adsorbate-free diamond(001)-2×1, neutral Al atom on C's site, 1.01 nm² simulation cell by RPBE//r2SCAN+rVV10 (remark: r2SCAN+rVV10 missed its lab check; a structure isn't fully relaxed; its electronic state is in doubt) -> E_seg, 9th → 4th layer, between dimer rows (negative if favorable) -2.04 eV